Within r2SCAN meta-GGA, Nb_Mo (site 1 of 3) in Mo3WSe8 (space group No. 25) (1 in 6) is found to have a calculated largest spacing between adjacent energy levels near the Fermi level of 0.814 eV and a calculated highest occupied to lowest unoccupied eigenvalue gap of 0.000 eV.
Within GGA-PBE, a (100) slab of NbTi2N3 (space group No. 12) (6.5 Å film) is found to have an average distance from each atom to its closest neighbor of 2.062 angstrom, a film thickness measured between the outermost atomic centers of 4.460 angstrom and a separation of the closest pair of atoms of 1.987 angstrom.